Computed values

- regular As-As bond with added F near the interface of Al2O3 on As-terminated In0.5Ga0.5As(001), 1.2 Å deep in In0.5Ga0.5As, interface 1, top As-terminated In0.5Ga0.5As(001)/Al2O3 interface: HSE06 hybrid DFT (remark: one site in one model; the passivant doesn't stay bonded at the defect; this method missed its lab check) A_iso(75As) of the atom with the highest spin population, q = 0 44.2 MHz